DFT results

According to optB88-vdW//rev-vdW-DF2, Rh(cod) adsorbed on Rh(100) (cod: 1,5-cyclooctadiene) (remark: the same calculation in rev-vdW-DF2 missed its lab check) has a ΔEf (vs. Rh(s), CH₄(g), H₂(g)) of 6.17 eV.
At the optB88-vdW//rev-vdW-DF2 level, CH₂CH(O)CCH on the (100) surface of iridium (remark: the same calculation in rev-vdW-DF2 missed its lab check) shows a ΔE_form with CH₄, H₂O and H₂ gases as the energy reference of 3.53 eV.
According to optB88-vdW//rev-vdW-DF2, acac adsorbed on Al/Cu-terminated θ-CuAl2(101) (acac: acetylacetonate) (remark: the same calculation in rev-vdW-DF2 missed its lab check) has a ΔE_form with CH₄, H₂O and H₂ gases as the energy reference of 3.08 eV.
At the DFT (r2SCAN) level, interstitial O near the HfO₂/Ge(001) interface (0.5 Å into the Ge from interface 1, the upper (001) face of Ge against HfO2, bonded to 2 Ge at charge +2, bonded to 1 Ge + 1 Hf at charge -2, Fermi level at the VBM of Ge, against O2 molecules) (remark: one site in one model; includes a wider rearrangement of the stack; not checked against measurements) shows a defect formation energy E_f for q = +2 of -2.96 eV.
According to rev-vdW-DF2, NH2 adsorbed on Mo(321) precovered with 1.8 acac per nm² (1.67 nm² cell, acac: acetylacetonate) (remark: this method missed its lab check on clean surfaces; the layer has a lower arrangement that the search missed) has a formation energy (reference species: NH₃(g), H₂(g)) of -1.66 eV.
According to r2SCAN+rVV10//rev-vdW-DF2, Al(CH3CH(CH2)CH3)(dmap) adsorbed on Al/Cu-terminated η2-CuAl(001) (axes b < c < a) (dmap: 1-dimethylamino-2-propoxide) (remark: the same calculation in rev-vdW-DF2 missed its lab check) has a ΔE_form, energy zero set by solid Al and CH₄, H₂O, NH₃ and H₂ gases of 4.53 eV.
According to rev-vdW-DF2, CH3N(CH)CHC(CH2)O adsorbed on Ni/Si-terminated NiSi(010) (axes b < a < c) (remark: this method missed its lab check) has a formation energy w.r.t. CH₄(g) + NH₃(g) + H₂O(g) + H₂(g) of 4.25 eV.
According to HSE06+D3(BJ), S on O's site near the interface of amorphous HfO2 on monolayer MoS2 (1.4 Å into the amorphous HfO2 from interface 2, at a site bonded to 3 Hf, Fermi level at the VBM of monolayer MoS2, against orthorhombic S8 and O2 molecules) (remark: one site in one model; includes a wider rearrangement of the stack; not converged with the cell's size; an unsure charge correction; not checked against measurements) has a defect formation energy E_f for q = +6 of -3.23 eV and a defect formation energy E_f for q = +5 of -2.79 eV.
At the HISS level, O_i in a-In-Ga-Zn-O (In:Ga:Zn = 2:1:3) (at a site where it rests at charge 0 as a peroxide ion, with O bonded to Zn at 1.95 Å, Zn at 2.13 Å, In at 2.24 Å, and O bonded to Zn at 2.02 Å, Ga at 2.16 Å, Zn at 2.47 Å, Fermi level at the conduction band minimum, against ½O2) (remark: a learned potential made the glass; not checked against measurements, and a related check on crystals missed; a single hole may be bound too weakly; one site in one model; a lower form of another sort isn't counted) shows an E^f (q = -1) of 0.32 eV.
According to RPBE//rev-vdW-DF2, surface-bound CH₃CH(CH₃)N on aluminum-terminated NiAl(100) (remark: the same calculation in rev-vdW-DF2 missed its lab check) has a ΔE_form with CH₄, NH₃ and H₂ gases as the energy reference of 2.12 eV.
At the HISS level, a vacant As site close to the coherent, pseudomorphic In₀.₅Ga₀.₅P/GaAs(001) interface (4.9 Å into the GaAs from interface 1, at a site bonded to 4 Ga, Fermi level at the VBM of GaAs, against grey As) (remark: one site in one model; not checked against measurements) shows a defect formation energy E_f for q = +3 of 3.02 eV, a defect formation energy E_f for q = +2 of 3.28 eV, a defect formation energy E_f for q = +1 of 3.33 eV, a defect formation energy E_f for q = 0 of 4.33 eV and a defect formation energy E_f for q = -1 of 5.30 eV.
At the r2SCAN+rVV10//rev-vdW-DF2 level, SiClN(CH₃)₂ on Co/Si-terminated CoSi₂(110) (remark: the same calculation in rev-vdW-DF2 missed its lab check) shows a ΔE_form against gas-phase CH₄, NH₃, SiH₄, HCl and H₂ of -0.40 eV.
According to hybrid DFT (HSE06), C_i near the SiO₂/4H-SiC(11̄00) interface (0.9 Å into the 4H-SiC from interface 1, bonded to 3 C at charge +2, bonded to 3 C + 1 Si at charge -2, Fermi level at the VBM of 4H-SiC, against graphite) (remark: one site in one model; includes a wider rearrangement of the stack; the defect moves or rebonds away from this site; not checked against measurements) has a defect formation energy E_f for q = +1 of 1.82 eV, a defect formation energy E_f for q = 0 of 3.41 eV, a defect formation energy E_f for q = -1 of 6.34 eV and a defect formation energy E_f for q = -2 of 9.76 eV.
According to HISS, F interstitial in amorphous Ga-Zn-O (Ga:Zn = 1:2) (mean over sites, EF = Ec, versus ½F₂) (remark: a learned potential made the glass; not checked against measurements) has an E^f (q = -1) of -4.21 eV.
According to HISS, O vacancy near the amorphous Y₂O₃/amorphous SiO₂ interface (4.3 Å from interface 1 on the amorphous Y₂O₃ side, bonded to 3 Y atoms, EF at the valence-band top of amorphous Y₂O₃, relative to molecular O₂) (remark: one site in one model; a lower structure may be missing; not checked against measurements) has a defect formation energy E_f for q = +2 of -2.49 eV.
At the optB88-vdW//rev-vdW-DF2 level, O adatom added to Al/Rh-terminated RhAl(110) precovered with O at 8.9 nm⁻² (surface cell area 1.01 nm²) (remark: the same calculation in rev-vdW-DF2 missed its lab check on clean surfaces; the surface itself rearranges; the layer rearranges into a higher form than its reference, and a lower one may exist; may include a further rebuilding of the surface) shows a formation energy (reference species: H₂O(g), H₂(g)) of -0.63 eV and a ΔΔE_ads vs. clean surface (positive = weaker binding) of 0.10 eV.